Simulation summary

Experiment gives Ni(SCN)2 (C2/m) a formation enthalpy of 22.8 kcal/mol (298 K). r2SCAN+rVV10 predicts that monoclinic Ni(SCN)2 (space group C2/m, #12) has a formation enthalpy of 0.10 eV atom⁻¹.
r²SCAN predicts that tetragonal CuHg2GaSe4 (space group I-42m, #121) has a magnetization M of 0.00 Bohr magnetons per atom.
an optimally tuned hybrid (PBE-based, with a spin-orbit correction) predicts that tetragonal CuCd2InS4 (space group I-42m, #121) has a calculated Eg^dir − Eg (optimally tuned hybrid) of 0.00 eV.
the study of a defect in HSE06 (with r2SCAN's lattice and size correction) predicts that Br on O's site in Sc6WO12 (space group R-3) has a donor ionisation energy EC − ED calculated with HSE06 of 0.94 eV and a HSE06-calculated depth ΔE of the deepest defect level from the closer of Ec and Ev of 0.94 eV.